First-principles data

| crystal | symmetry | method | result | expt. |
|---|---|---|---|---|
| NaN3 | R-3m | DFT-LDA | elastic constant C44 -11.81 GPa | - |
| HgMgS$_2$ | P$\bar{4}$m2 | PET-MAD-S 1.6 (machine-learned potential) | elastic constant C44 25.09 GPa; Poisson's ratio (Hill average) 0.366; longitudinal speed of sound in a polycrystal 3.995 km/s; transverse speed of sound in a polycrystal 1.834 km/s; elastic Debye temperature 212.3 K | - |
| B2 AuLu | Pm$\bar{3}$m | DFT (PBEsol) | elastic constant C44 48.24 GPa; Poisson's ratio (Hill average) 0.335; longitudinal speed of sound in a polycrystal 3.325 km/s; transverse speed of sound in a polycrystal 1.657 km/s; elastic Debye temperature 200.6 K | - |
| C$_2$NbTa | P$\bar{6}$m2 | SevenNet-l3i5 (machine-learned potential) | elastic constant C44 110.4 GPa; Poisson's ratio (Hill average) 0.296; longitudinal speed of sound in a polycrystal 6.760 km/s; transverse speed of sound in a polycrystal 3.637 km/s; elastic Debye temperature 532.2 K | - |
| rocksalt HfN | Fm$\bar{3}$m | DFT (PBEsol) | elastic constant C44 123.2 GPa; Poisson's ratio (Hill average) 0.257; longitudinal speed of sound in a polycrystal 6.073 km/s; transverse speed of sound in a polycrystal 3.473 km/s; elastic Debye temperature 511.7 K | C44 = 150 GPa (rock salt), Poisson's ratio = 0.25 (cubic), Debye temperature = 291 K (NaCl type, 298 K, diffraction, X-ray Debye-Waller factors) |
| Li3Au | Fm-3m | DFT (PBEsol) | elastic constant C44 28.30 GPa; Poisson's ratio (Hill average) 0.368 | - |
| AlCNbW | P6$_3$mc | MACE-MPA-0 (machine-learned potential) | elastic constant C44 119.6 GPa; Poisson's ratio (Hill average) 0.276; longitudinal speed of sound in a polycrystal 5.745 km/s; transverse speed of sound in a polycrystal 3.197 km/s; elastic Debye temperature 441.8 K | - |
| IrCuAl4 | I422 | PET-OMAD-S (machine-learned potential) | elastic constant C44 20.93 GPa; Poisson's ratio (Hill average) 0.437 | - |
| w-BN | P63mc | GFN1-xTB (tight binding) | elastic constant C44 308.7 GPa; Poisson's ratio (Hill average) 0.145; Vickers hardness (empirical estimate) 54.53 GPa; longitudinal speed of sound in a polycrystal 15.79 km/s; transverse speed of sound in a polycrystal 10.18 km/s; elastic Debye temperature 1840 K | Knoop hardness = 3400 kgf/mm² (wurtzite), longitudinal speed of sound = 16000 m/s (wurtzite, orientational average, inelastic X-ray scattering), transverse speed of sound = 11450 m/s, or 11.45 km/s (wurtzite, orientational average, inelastic X-ray scattering), Debye temperature = 1460 K (w-BN (wurtzite)); BN (cubic, F-43m): Poisson's ratio = 0.15 |
| B$_2$NP | P3m1 | DFT-LDA | elastic constant C44 173.6 GPa; Poisson's ratio (Hill average) 0.168; Vickers hardness (empirical estimate) 29.80 GPa; longitudinal speed of sound in a polycrystal 12.34 km/s; transverse speed of sound in a polycrystal 7.793 km/s; elastic Debye temperature 1250 K | - |
| AuInPdSb | P3m1 | PET-OMat-S (machine-learned potential) | elastic constant C44 28.40 GPa; Poisson's ratio (Hill average) 0.398; longitudinal speed of sound in a polycrystal 3.183 km/s; transverse speed of sound in a polycrystal 1.311 km/s; elastic Debye temperature 157.2 K | - |
| AlCu$_2$Pt | P$\bar{3}$m1 | EAM (force field) | elastic constant C44 18.82 GPa; Poisson's ratio (Hill average) 0.379; longitudinal speed of sound in a polycrystal 3.383 km/s; transverse speed of sound in a polycrystal 1.495 km/s; elastic Debye temperature 212.5 K | - |